Calculated properties

Q: What does optB88-vdW give for the (1 0 0) facet of HfGeO4 (Cmmm) (9.8 Å thick)?
A: The ionisation energy is 7.89 eV.